Calculated properties

Y-Ni-Zn compound Y2NiZn5 (space group Cmcm, no. 63) / r²SCAN / states at the Fermi level 0.47 per eV per atom